We ran RPBE on r2SCAN geometries on Ga_Ru substitutional defect in amorphous Ru₅₀Ti₅₀ (mean of the per-site values) (remark: not checked against measurements; a learned potential made the glass) and found that its substitution energy with bulk Ga and bulk Ru as reference states is -0.36 eV.
When a threefold-coordinated Ga atom with one dangling bond and three N neighbours, near the interface between SiO₂ and the polar faces of Al₀.₂₅Ga₀.₇₅N (0.6 Å into the Al0.25Ga0.75N from interface 1, the metal face, (0001), of Al0.25Ga0.75N against SiO2, total charge 0, reaction: among the atoms of Ga-H + HCl, a step that breaks Ga-O, Ga-H and Cl-H and forms Al-Cl and H-H) is calculated with r2SCAN (remark: one path at one site in one model; a more direct path may be much lower; an end point may not be fully relaxed; may include a change elsewhere in the stack; more than one step, with one saddle converged; the path dips below its end; not checked against measurements), the energy of the transition state relative to the final state is 1.37 eV.
We ran LC-ωPBE-D3(BJ)/SMD//B3LYP-D4 on the aqueous cleavage of the Nb-N bond of NbO(OH)2-NHNbO(OH)2 (a cluster model of the oxidised surface of a nitride of Nb) by H3PO4 (3 further explicit waters, etchant at 1 mol/L, a path on which the metal first binds the new group) (remark: this method missed its lab check; the change with temperature is unreliable; the metal has fewer neighbors than in many solids, so may react far more easily than its film; the metal may hold too few waters; ωB97M-V's barriers on metals are below measured ones; forms with a further bridge, which can be much lower, were left out) and found that its log10 of the per-bond transition state theory rate in s⁻¹ at 80 °C in 1 M etchant is 7.5 and its log10 of the per-bond transition state theory rate in s⁻¹ at 160 °C in 1 M etchant is 8.6.
We ran r2SCAN ΔSCF on r2SCAN+rVV10 geometries on a surface O atom (bonded to Ga, and to Zr of the adsorbate; 1.1 Å above the adsorbate-free surface's top heavy atom) beside reacted ZrCl4 (split into Cl3Zr (on Ga and O) and Cl (on Ga)) on bare β-Ga2O3(010) (coverage 0.73 per nm²) (remark: its lab check passed, but had no case like this; the surface is metastable, as it has a lower form; other products may be lower) and found that its EB(O 1s) (adsorbate-free surface E_vac = 0, calibrated to one experimental line) is 535.67 eV, its oxygen 1s core-electron binding energy shift (ΔCEBE) from the same level in the substrate is -0.67 eV, its O 1s core-level shift excluding final-state screening, relative to the same line of the substrate is -0.46 eV and its final-state component of the O 1s CLS (referenced to the substrate line) is -0.21 eV.
When the protolytic elimination of HCl from NbCl₅ + HBr to form NbBrCl₄ in the gas phase is calculated with PW6B95-D3(BJ)//ωB97X-D3(BJ) (remark: the same calculation in ωB97M-V missed its lab check on transition metals' reaction enthalpies), the enthalpy change from reactants to products at 298 K is -2.3 kJ/mol.
When a C atom (in C2F3O2; bonded to 3 F and C) of reacted CF3COOH (split into C2F3O2 (on Hf) and H (on O)) on clean monoclinic HfO₂(1̄11) slab (adsorbed at a surface density of 0.76 × 10¹⁴ per cm²) is calculated with r2SCAN on r2SCAN+rVV10 geometries (remark: other products may be lower), the ground-state QTAIM charge of C is 1.90 e, the C Bader charge (core-hole state, incl. hole charge) is 0.94 e and the Bader electron gain ΔN of the adsorbate in response to core ionization (overestimates the transferred charge) is 0.15.
When a silicon-for-lanthanum substitution next to a fluorine-for-oxygen substitution in hexagonal lanthanum sesquioxide (charge +1, spin 1/2, on the O site with 6 La at a mean 2.73 Å, about C1 symmetry, nucleus: O with 4 La at 2.32 to 2.43 Å, 4.57 Å from the atom with the most spin) is calculated with HSE06 (remark: this charge is never the stable one; the cell is far too small for this state), the principal component of A(¹⁷O) with the smallest absolute value is 1.53 MHz, the oxygen-17 hyperfine interaction tensor eigenvalue with the middle absolute value is 1.76 MHz, the ¹⁷O HFC principal value Aii (greatest in magnitude) is -11.2 MHz and the core spin-polarisation contribution to A_iso(¹⁷O) is 3.04 MHz.
We ran LAK on r2SCAN geometries on an O atom (bonded to 2 In and 1 Ga; 3.06 Å from the defect) at interstitial H (charge -1; as a hydroxyl; nearest metals Ga at 2.5 Å, Ga at 2.6 Å, In at 2.6 Å, Ga at 2.8 Å and In at 2.8 Å) in In-Ga-O in the amorphous phase (In:Ga at. ratio 1:2) (remark: such values missed their lab check; a learned potential made the glass; metals trap two of the electrons, and in HSE06 such forms are almost never as stable as charge +1; includes a lasting rearrangement of the glass) and found that its ¹⁷O quadrupole coupling constant (C_Q) is 5.82 MHz.
We ran r2SCAN+rVV10 on a free-standing Hf₀.₅Zr₀.₅O₂ slab (parent phase: monoclinic P21/c, orientation: (1̄11), cation layers: 5) (Hf planes alternating with Zr planes, HF coverage: 4 per 44 Å² cell on each face) (remark: not checked against measurements) and found that its surface stress along the 6.73 Å cell edge (tensile positive) is -0.36 N/m, its τ⊥ (surface stress normal to the 6.73 Å cell edge, tension positive) is -0.57 N/m and its absolute off-diagonal component of the surface stress tensor, with one axis along the 6.73 Å cell edge is 0.18 N/m.
When gaseous Ru(allyl)Cl(CO) (name: (allyl)(carbonyl)chlororuthenium) is calculated with binary-encounter-Bethe (BEB) theory on G0W0 levels//ωB97X-D3(BJ) (remark: not checked against measurements), the peak electron-impact TICS is 20.4 Å² and the electron energy at which the ionization cross section peaks is 75 eV.
When a hydrogen interstitial next to a hafnium-for-aluminum substitution in rhombohedral lanthanum aluminium oxide (R3̄c) (most stable configuration of each charge state) is calculated with DD-r2SCAN (remark: rough, as the host's stress is far from linear; the supercell may bias an open shell's anisotropy; not checked against measurements), the lowest diagonal component of the elastic dipole tensor in its principal axes, for charge state +1 and a Fermi level at the valence band edge (positive if it swells the crystal) is 19.3 eV, the intermediate principal double-force moment of the defect (elastic dipole, positive = expansive), charge +1, Fermi level at the top of the valence band is 25.5 eV and the maximum eigenvalue of the elastic dipole tensor Pij for q = +1 and EF = E_VBM (positive = expansive) is 33.7 eV.
When an O atom (bonded to 3 In; 2.69 Å from the defect) at an O vacancy (charge 0; the missing O was bonded to 3 In and 1 Ga; nearest metals Ga at 1.6 Å, In at 1.8 Å, In at 2.6 Å, In at 2.7 Å and Ga at 3.2 Å) in amorphous In-Ga-Zn oxide (In:Ga:Zn = 1:4:1) is calculated with r2SCAN (remark: such values missed their lab check; a learned potential made the glass), the ¹⁷O quadrupole coupling constant (C_Q) is 4.62 MHz and the asymmetry parameter of the nuclear quadrupole interaction is 0.45.
When an Al vacancy near the interface of Si3N4 on the polar faces of Al0.25Ga0.75N (5.8 Å into the Al0.25Ga0.75N from interface 1, the metal face, (0001), of Al0.25Ga0.75N against Si3N4, at a site bonded to 4 N) is calculated with HSE06 (remark: one site in one model; a metastable level; the defect moves or rebonds away from this site; this method missed its lab check; includes rebonding), the ε_vert(+3→+2) − E_VBM(Al₀.₂₅Ga₀.₇₅N) is 2.19 eV, the E(q = +2, geometry of q = +3) − E(q = +2, relaxed geometry) is 1.01 eV and the configuration-coordinate difference ΔQ between the +3 and +2 charge states is 9.8 amu^½ Å.
When an ordered monolayer of the phosphonic acid C4H11O3P (R-PO(OH)2 → RPO3H* + H*, R = butyl, H* on a surface anion) on clean AlN(101̄0) (coverage 4.32 molecules nm⁻², 2 per surface cell) is calculated with rev-vdW-DF2 (remark: this kind of calculation missed its lab check; such tilts were far too large; protons moved, so the layer isn't quite the equation's product; the molecules pull a cation off the surface, and may etch it), the avg. tail tilt vs. surface normal is 40.5 degrees.
When Pt_Ta substitutional defect in amorphous Ta₃₉Al₁₄N₄₇ (mean of the per-site values) is calculated with r2SCAN (remark: a learned potential made the glass), the net Bader charge of Pt is -0.66 e, the atoms-in-molecules (AIM) volume of Pt is 21.6 Å^3, the local magnetic moment of Pt is 0 μB and the nearest-neighbour distance from Pt is 2.12 Å.
We ran ωB97M-V/SMD//B3LYP-D4 with no outer waters on the aqueous conversion of [TaO(C9H6NO)(OH)3]⁻ (distorted octahedral, singlet, ligand bound by 1 phenolic O and 1 ring N) to [Ta(C9H6NO)(OH)5]⁻ (octahedral, singlet, ligand bound by 1 phenolic O) (balanced by liquid water; ligand, in any protonation state: 8-hydroxyquinolinate) (remark: not checked against measurements) and found that its ΔG° at 25 °C is 34.1 kJ/mol.
When perovskite SrHfO3 with 2 Bi for Sr and 1 Sr vacancy in 8 formula units (lowest arrangement found, stress-free, space group Pm, pseudocubic axes a ≤ b ≤ c) is calculated with r2SCAN+rVV10 (remark: not checked against measurements), the cell parameter a is 4.063 Å, the b lattice parameter is 4.064 Å, the unit-cell dimension c is 4.082 Å, the volume per formula unit is 67.40 Å^3, the mean interoctahedral B–X–B bond angle is 155.9 degrees and the max. cell-angle deviation from 90° is 0.2 degrees.
When the reaction Ir(MeCp)(chd)* → Ir(cyclo[CH2CHCHCHCHCH])(MeCp)* + H* on Ir(211) precovered with 7.7 O per nm² (1.82 nm² cell, chd: 1,3-cyclohexadiene) is calculated with rev-vdW-DF2 (remark: the barrier may be far too high, as the path may not begin at the reactant's lowest pose), the carbon-hydrogen distance in the activated complex (bond being broken) is 1.56 Å, the absolute value of the transition-state imaginary frequency, frozen slab is 506 cm-1, the q_Bader(ads) at the TS is 0.24 e and the E_ZPE(TS) − E_ZPE(IS) is -0.19 eV.
We ran r2SCAN on HSE06 geometries on a phosphorus-for-silicon substitution next to an aluminum-for-silicon substitution in sinoite (disilicon dinitride oxide) (charge +1, spin 1/2, about C1 symmetry, nucleus: Si with 1 O at 1.62 Å and 3 N at 1.70 to 1.76 Å, 1.76 Å from the atom with the most spin) and found that its Voronoi spin population of the atom is -0.004 electrons.
When surface-bound Co(CH₃N(CH₂)CH₂CH₂N(CH₃)CH₃) on CoSi₂ (110), Co/Si-terminated is calculated with r2SCAN+rVV10//rev-vdW-DF2 (remark: the same calculation in rev-vdW-DF2 missed its lab check), the ΔE_form (ref. Co(s), CH₄(g), NH₃(g), H₂(g)) is 4.35 eV.
We ran RPBE on r2SCAN geometries on a tantalum-for-iridium substitution in IrAl (Pm3̄m) (remark: not checked against measurements) and found that its solution energy of Ta relative to bulk Ta and bulk Ir is 2.63 eV.
When the reaction Ge-H* + Si2Cl6 → Ge-Cl* + SiH(SiCl3)Cl2 (ligand's swap with surface hydrogen; SiCl3 = trichlorosilyl) on germanium (100)-(2×1) surface, dimer dangling bonds each saturated by one H (1.28 nm² simulation cell) is calculated with transition-state theory on rev-vdW-DF2//r2SCAN+rVV10 (remark: not checked against measurements), the log10 of the reaction rate per free site in s⁻¹ from the gas at 1 Torr and 100 °C is -10.3, the log10 of the reaction rate per free site in s⁻¹ from the gas at 1 Torr and 200 °C is -8.1, the log10 of the reaction rate per free site in s⁻¹ from the gas at 1 Torr and 300 °C is -6.6, the log10 of the reaction rate per free site in s⁻¹ from the gas at 1 Torr and 400 °C is -5.5, the log10 of the rate coefficient in s⁻¹ for crossing the barrier out of the adsorbed state at 100 °C is -2.9 and the log10 of the rate coefficient in s⁻¹ for crossing the barrier out of the adsorbed state at 200 °C is 0.4.
We ran HSE06 on a cobalt interstitial next to substitutional carbon in elemental silicon (net spin moment: 2 μB for charge +1, 1 μB for charge 0) (remark: the pair isn't bound at some charges; from an extrapolated curve; such barriers missed their lab check, and real ones can be far lower) and found that its height of the crossing point above the initial-state minimum in the configuration coordinate diagram, hole capture at q = 0 is 0.10 eV.
We ran PBEsol on the band of the bend of OH bonded to Si (the highest in wavenumber of 3 such; one mode per cell) at the reacting site before the step O-H* + SiMe3(OEt) → O-SiMe2(OEt)* + CH4 on a-SiO₂ (4.1 OH/nm²) (slab model with a cell area of 1.5 nm²) (remark: not checked against measurements; one small patch, and a learned potential made the glass; rough, from few k-points) and found that its IIR per cell (in-plane, x + y) is 200 km/mol.
When the nitrogen-on-oxygen substitutional defect in amorphous indium-gallium-zinc oxide (In:Ga:Zn molar ratio of 2:2:1) (O site, first coordination shell in the undefected structure: 2 Ga (1.86, 1.92 Å) + 1 In (2.17 Å)) is calculated with r2SCAN (remark: a learned potential made the glass; not checked against measurements, and a related check on crystals missed; a single hole may be bound too weakly; one site in one model), the effective correlation energy U is -0.03 eV.
We ran r2SCAN on r2SCAN+rVV10 geometries on a free-standing Hf₀.₅Zr₀.₅O₂ slab (parent phase: monoclinic P21/c, orientation: (001), cation layers: 6) (Hf/Zr planar ordering, 2×1 surface supercell, bare, 1 Mg_Hf and 1 V_O per 53 Å² cell, dopants in the outermost cation layer at the face that was at the lower vacuum level before doping) (remark: not checked against measurements) and found that its E_sol, Mg from rock-salt MgO, monoclinic HfO₂ given off is -0.009 eV per Mg and its doping-induced change in the vacuum-level step (face with the higher undoped vacuum level minus face with the lower) is 0.59 eV.
We ran r2SCAN+rVV10 on a Zn atom (in C2H5Zn; bonded to C, and to 3 Co of the surface) of the adsorbed product of the step ZnEt2 → ZnEt* + Et* on bare Co(0001) slab (adsorbed at a surface density of 1.19 × 10¹⁴ per cm²) (remark: the product may have lower forms) and found that its d_Zn-C is 1.96 Å, its minimum adsorbate–substrate bond length d(Zn–Co) is 2.49 Å, its largest Zn(adsorbate)–Co(surface) bond distance is 2.54 Å and its vertical distance above the highest heavy atom of the adsorbate-free surface is 2.1 Å.
We ran DD-r2SCAN on a vacant nitrogen site next to an aluminum-for-silicon substitution in β-trisilicon tetranitride (P6₃/m) (N sublattice position coordinated by 3 Si atoms, mean separation 1.73 Å, total spin magnetization 0 μB (charge state 0), 1 μB (charge state -1)) (remark: from an extrapolated curve; such barriers missed their lab check, and real ones can be far lower) and found that its Eb,n (classical, CC diagram, q = 0 before capture) is 0.56 eV.
We ran ωB97M-V/SMD//B3LYP-D4 on cleavage of Si(C(CH₃)₃)(OH)₂-OSiH₃ at its Si-O bond by HF in water, as a cluster model for a low-k film or a silane monolayer (associative attack at 1 molar etchant, with 3 more water molecules included explicitly) (remark: this method missed its lab check; the change with temperature is unreliable) and found that its effective activation Gibbs energy at 80 °C (maximum rise above the lowest preceding minimum, reactants included) is 86.9 kJ/mol and its log10 of the per-bond transition state theory rate in s⁻¹ at 80 °C in 1 M etchant is 0.0.
We ran r2SCAN+rVV10 on polar orthorhombic ZrO₂ (space group 29) with cation-site Ba at 6.25% and compensating O vacancies on 3.12% of the O sublattice (coherent with the (001) plane of the polar phase at 0% biaxial strain, in its own most stable orientation, one SQS supercell (Zr₃₀Ba₂O₆₂)) (remark: not checked against measurements) and found that its relative energy (polar Pca2_1 film = 0) is 0.0 meV per formula unit.
When a surface O atom (bonded to 3 Zr, and to C of the adsorbate; 1.2 Å below the adsorbate-free surface's top heavy atom) beside intact adsorbed CO2 on hydroxylated (1̄11) surface of monoclinic ZrO₂ with 4.5 bridging OH groups per nm² (adsorbed at a surface density of 0.75 × 10¹⁴ per cm²) is calculated with r2SCAN+rVV10 (remark: a bond of the surface opens), the length of the shortest oxygen–zirconium bond is 2.25 Å, the longest O–Zr bond length is 2.39 Å and the O–C bond length to the adsorbate is 1.36 Å.
When oxygen transfer to the surface (MoO₂* → MoO* + O*) on Si-terminated Mo₃Si(110) with an initial Si adatom density of 14.8 nm⁻² (periodic surface cell of 1.35 square nanometres) is calculated with RPBE//rev-vdW-DF2 (remark: this method puts whole depositions too far uphill; the surface itself rearranges; a ligand has nearly left the adsorbed molecule; an adsorbed state may be short-lived; the layer has a lower arrangement that the search missed), the reaction energy at infinite separation of the adsorbed species is -1.09 eV.